Calculated properties

| compound | system | method | remark | result |
|---|---|---|---|---|
| [SnF2(OH)2(H2O)2] (solvent: water) | octahedral, singlet | ωB97M-V/SMD//B3LYP-D4 with 12 explicit outer waters | - | combined IAO charge of all outer-sphere H2O molecules 0.19 e |
| initially unpassivated nickel (100) surface with nitrogen adsorbed to an areal density of 4.2 atoms/nm² | 0.96 nm² cell | rev-vdW-DF2//r2SCAN+rVV10 | its electronic state is in doubt; r2SCAN+rVV10 missed its lab check on level shifts | Φ 5.44 eV; change in work function from the unmodified surface 0.25 eV |
| Cu/Cu(111), single adatom at a B-type step with alternating Cu and Ag edge atoms | - | transition-state theory on PBEsol with r2SCAN+rVV10's prefactor | the same calculation in r2SCAN+rVV10 missed its lab check on barriers; the adatom is metastable, as it's lower once it enters or rearranges the surface; the added element's arrangement is assumed; the prefactor is assumed, and may be tenfold off | rate constant k(25 °C) per path for descent of the step by the exchange mechanism 3.9e+10 s⁻¹; rate constant k(100 °C) per path for descent of the step by the exchange mechanism 8.6e+10 s⁻¹ |
| the reaction Al(CH3CH(CH2)CH3)2* + TaCl5* → Al(CH3CH(CH2)CH3)2Cl* + TaCl4* on Al-terminated Al3Ta(110) | - | harmonic transition-state theory on rev-vdW-DF2 | this method missed its lab check on barriers; a pose with a barely broken bond is lower; the program warned about an electronic state | log10(k_rev/s⁻¹) at 300 °C, per site at unit coverages -0.2 |